Q: What does RPBE//rev-vdW-DF2 give for the reaction AlH2(N(CH3)2)* → AlH(N(CH3)2)* + H* on Al-terminated γ-TiAl(110) (remark: the saddle is mainly another motion than the bond's breaking)?
A: The forward activation barrier from the adsorbed reactant is 0.26 eV and the transition-state energy referenced to the vapour-phase reactant is -1.22 eV.

Q: What does DD-RSH-CAM give for the C_N defect in β-silicon nitride [P63/m] (on the 2c site with 3 Si neighbours at a mean 1.73 Å) (remark: this method missed its lab check)?
A: The maximum stable charge state, q_max is 1 e and the q_min (lowest stable charge state) is -1 e.